Calculated properties

1. fluorinated β-Ga2O3(010), with 11.6 F per nm², reaction Ga(NH2)* + F* + NH3(g) → Ga(NH2)2* + HF(g) at a top Ga atom (originally bonded to 3 F and 2 O), 1.37 nm² cell: ωB97M-V//r2SCAN+rVV10 (remark: not checked against measurements; the surface is metastable, as it has a lower form) energy change on ligand uptake -0.10 eV
2. substitutional S on the O site near the interface of amorphous HfO2 on monolayer MoS2, 1.4 Å from interface 2 in a-HfO2, coordinated by 3 Hf: HISS (remark: one site in one model; includes a wider rearrangement of the stack; its depth differs with its charge; the same calculation in HSE06 missed its lab check) ε(+4/+2) − E_VBM (monolayer MoS2) 0.73 eV
3. BN (F-43m), Mo migration by the interstitial mechanism, path: the lowest for long-range travel, charge +2: HSE06 (remark: a rival form or path lies close; not checked against measurements) lowest eigenvalue of the saddle-point elastic dipole tensor relative to the orientation-averaged ground state (positive for lattice expansion) -24.7 eV, intermediate principal value of the saddle-point elastic dipole tensor relative to the orientation-averaged ground state (positive = expansive) -4.9 eV, largest principal value of the saddle-point elastic dipole tensor relative to the orientationally averaged ground-state dipole tensor (positive for lattice expansion) 4.9 eV
4. TS for B hopping inward at Ni(111) in its ferromagnetic state, 2.1 × 10¹⁴ B atoms/cm², between the preferred subsurface site in the top 2.15 Å and the preferred site 2.15–4.3 Å deep: rev-vdW-DF2 largest host-lattice atomic displacement u_max 1.56 Å, deformation energy E_def of the host lattice 2.65 eV
5. O vacancy in the near-interface region of SiO2 on polar-face GaN, 1.2 Å into the amorphous SiO2 from interface 1, the Ga face, (0001), of GaN against SiO2, total charge 0, reaction: the O vacancy + H2 → 2 H on its cations: RPBE (remark: one path at one site in one model; not checked against measurements) E_IS − E(site⁰) − E(H2, gas) 0.19 eV, formation energy of the final state from the neutral site and gas-phase H2 -0.17 eV
6. monoclinic ZrO2 (P21/c), C on O's site next to Sr on Zr's site, charge +2, at a 3-fold site of O, C1 symmetry: RPBE at r2SCAN's lattice (remark: the structure may be metastable in r2SCAN) mean separation of the defect's carbon atom from 2 neighbouring oxygen atoms 1.320 Å
7. amorphous GaZnO_x (Ga/Zn = 1/1), O atom (bonded to 2 Ga and 1 Zn; 2.45 Å from the defect) at interstitial H (charge -1; as a hydroxyl; nearest metals Zn at 2.4 Å, Ga at 2.4 Å, Zn at 2.4 Å, Zn at 2.6 Å and Ga at 3.2 Å): LAK on r2SCAN geometries (remark: such values missed their lab check; a learned potential made the glass; metals trap two of the electrons; includes a lasting rearrangement of the glass) nuclear quadrupole coupling constant C_Q of ¹⁷O -4.08 MHz
8. pristine am-HfO2 surface, surface O atom (bonded to H and 2 Hf; 0.4 Å below the adsorbate-free surface's top heavy atom) beside reacted MeOH (split into CH3O (on Hf) and H (on O)), adsorbate coverage of 0.84 per nm²: r2SCAN on r2SCAN+rVV10 geometries (remark: one small patch, and a learned potential made the glass; other products may be lower) Bader charge on O in the ground state -1.31 e, Bader atomic charge q(O) in the core-hole final state, hole charge counted -0.78 e
9. bixbyite In2O3 (Ia-3), Co-for-In substitution (Co_In), charge -1, spin 3/2, on the In site with 6 O at a mean 2.19 Å, about C2 symmetry, nucleus: In with 6 O at 2.15 to 2.24 Å, 3.32 Å from the atom with the most spin, mean of 2 alike: DD-PBE0 on HSE06 geometries spin density integrated over the atom's Voronoi cell -0.001 electrons
10. amorphous InZnO_x (In/Zn = 1/3), 81 O atoms, defect-free quenched configuration #7: r2SCAN with semicore states (remark: such values missed their lab check; a learned potential made the glass) mean absolute ¹⁷O quadrupolar coupling constant C_Q over all sites 2.55 MHz, mean absolute value of C_Q (e²qQ/h) for ¹⁷O at the 7 sites bound to 3 metal centres 3.80 MHz, mean absolute value of C_Q (e²qQ/h) for ¹⁷O at the 72 sites bound to 4 metal centres 2.45 MHz
11. Pd2Si (P-62m), free-standing 1.25 nm thick (0001) film, 7 atomic layers, both faces Pd/Si-terminated and cut 1.75 Å above the next Pd/Si layer: r2SCAN relaxed interlayer distance between layers 1 and 2 from the top 1.581 Å, relaxed interlayer distance between layers 2 and 3 from the top 1.788 Å, relaxed interlayer distance between layers 3 and 4 from the top 1.743 Å
12. bare Pt(111) substrate, ordered monolayer of the phosphonic acid C10H6F17O3P (R-PO(OH)2 → RPO3* + H2, R = 1H,1H,2H,2H-perfluorodecyl): optB88-vdW on rev-vdW-DF2 geometries (remark: this kind of calculation missed its lab check) energetically most favorable coverage on a per-molecule basis (out of 2.5, 3 and 3.75) 3.75 molecules/nm²
13. TaCl5/Pd(111), clean surface, intact molecule, surface coverage 0.95 nm^-2: rev-vdW-DF2 (remark: the same calculation in r2SCAN+rVV10 missed its lab check) E_ad (negative values indicate attraction to the surface) -2.35 eV
14. anatase cell of 16 TiO2 units with 1 Zn and 1 W occupying Ti positions, minimum-energy configuration found, stress-free cell, Pmm2 symmetry, a ≤ b referred to the ideal anatase cell, single domain at 0 K, mechanically clamped: LDA (remark: the same calculation in r2SCAN+rVV10 missed its lab check) dielectric constant along a between fields of ±1 MV/cm 57.5, field-induced polarization along a at 1 MV/cm 5.01 μC/cm², stored energy density at 1 MV/cm along a 2.46 J/cm³
15. amorphous InGaZnO4 with 6.9 OH per nm², surface In atom (bonded to 4 O; 1.2 Å below the adsorbate-free surface's top heavy atom) beside the adsorbed product of the step O-H* + O-ZnEt* → (O)2Zn* + C2H6 (earlier: ZnEt2 binds at O-H and loses Et as C2H6), coverage 0.86 per nm²: PBEsol ΔSCF on r2SCAN+rVV10 geometries (remark: its lab check passed, but had no case like this; one small patch, and a learned potential made the glass; the surface is metastable, as it has a lower form; its calibration, in a metal, may not carry over; the product may have lower forms) In 3d5/2 binding energy (referenced to the vacuum level of the adsorbate-free surface, calibrated to one measured line) 449.53 eV
16. reaction of one gaseous WOF4 with 3 gaseous H2 to give solid tungsten plus one gaseous H2O and 4 gaseous HF: optB88-vdW//rev-vdW-DF2 (remark: this method missed its lab check, putting depositions too far uphill) ΔE_rxn (electronic) 2.51 eV, Gibbs reaction energy at 200 °C, all gases at 1 bar each 2.09 eV, Gibbs reaction energy at 300 °C, all gases at 1 bar each 1.92 eV, Gibbs reaction energy at 400 °C, all gases at 1 bar each 1.75 eV